Relaxed structures from a DFT study of the aqueous oxidation of the Si-C bond of Si(OH)2F-CH2SiH3 (a cluster model of SiC or SiCO) by H2SO5; 3 further explicit waters, its parts already together, multistep oxidation

They can include metastable forms and fragments. Learned potentials proposed many of the starting structures.

The reactants' complex (1 C, 1 F, 15 H, 10 O, 1 S and 2 Si atoms, singlet), relaxed in B3LYP-D4 in a continuum of water:
30
pbc="F F F"
O 0.673 -0.666 2.072
Si 0.008 0.797 1.798
O -1.385 0.698 0.941
F -0.377 1.27 3.302
C 1.102 2.085 1.071
Si 2.938 1.945 1.44
O 1.035 0.416 -2.314
O 1.155 -0.325 -1.088
S 1.354 -1.943 -1.376
O 1.339 -2.395 0.006
O 2.605 -2.104 -2.077
O 0.196 -2.365 -2.163
O -2.711 -1.688 0.806
O -1.545 0.982 -1.743
O -2.224 -1.483 -1.745
H 0.913 -1.262 1.33
H -1.51 1.091 -0.758
H 0.98 2.068 -0.025
H 0.751 3.072 1.418
H 3.501 0.701 0.858
H 3.183 1.928 2.906
H 3.665 3.104 0.861
H 0.083 0.706 -2.252
H -1.916 -0.136 0.993
H -3.639 -1.763 1.083
H -2.462 -1.638 -0.769
H -2.092 1.7 -2.098
H -2.244 -2.417 1.248
H -1.319 -1.904 -1.896
H -2.057 -0.473 -1.831

The products' complex (1 C, 1 F, 15 H, 10 O, 1 S and 2 Si atoms, singlet), relaxed in B3LYP-D4 in a continuum of water:
30
pbc="F F F"
O -0.684 -0.477 2.433
Si -1.532 -0.388 1.068
O -1.46 -1.66 0.072
F -3.06 -0.273 1.537
C -1.073 2.303 0.697
Si 0.731 2.831 0.943
O -1.183 0.949 0.179
O 0.939 -2.384 -0.813
S 1.936 -1.405 -1.264
O 1.979 -0.274 -0.151
O 1.505 -0.657 -2.452
O 3.263 -1.971 -1.395
O -0.788 0.57 -2.394
O 1.938 -1.147 2.33
O -2.478 -1.317 -2.552
H 0.278 -0.715 2.431
H -0.57 -1.967 -0.258
H -1.633 2.394 1.642
H -1.565 2.967 -0.03
H 1.451 2.803 -0.352
H 0.715 4.221 1.469
H 1.41 1.942 1.914
H -2.292 -1.655 -1.649
H 2.051 -0.653 0.78
H 0.125 0.126 -2.444
H -0.929 0.81 -1.424
H 2.524 -0.668 2.939
H 2.117 -2.09 2.479
H -1.481 -0.182 -2.578
H -2.235 -2.037 -3.156

An intermediate (1 C, 1 F, 15 H, 10 O, 1 S and 2 Si atoms, singlet), relaxed in B3LYP-D4 in a continuum of water:
30
pbc="F F F"
O -0.012 -1.946 1.023
Si 0.963 -0.54 0.957
O 0.583 0.681 2.075
F 2.021 -1.257 2.111
C 2.299 -0.387 -0.345
Si 2.553 -1.944 -1.351
O -0.164 0.196 -0.234
O -1.527 0.355 0.269
S -2.543 0.561 -0.991
O -2.489 -0.684 -1.768
O -2.057 1.696 -1.761
O -3.787 0.775 -0.288
O -0.344 2.985 1.741
O -0.317 3.52 -0.698
O -1.515 -2.829 -0.711
H 0.307 -2.636 1.625
H 1.031 0.606 2.931
H 3.252 -0.151 0.156
H 2.082 0.428 -1.054
H 2.849 -3.111 -0.479
H 3.69 -1.788 -2.298
H 1.341 -2.266 -2.148
H -0.957 2.905 -1.131
H -1.946 -2.018 -1.146
H -1.266 2.995 2.054
H 0.024 2.012 1.863
H -0.64 4.416 -0.885
H -0.349 3.23 0.712
H -2.224 -3.35 -0.294
H -0.857 -2.456 0.063
